Simulation summary

formula & symmetry & system & theory & calculated widest DOS gap near the Fermi level E_F [eV] & calculated energy of the lowest unoccupied state relative to the highest occupied state [eV] \\
\hline
ordered Mg0.5Cd0.5S0.5Te0.5 & Pmm2 & neutral antisite S on the Te sublattice, calculated in a cell of 32 atoms & DFT-HSE06 & 1.875 & 1.875 \\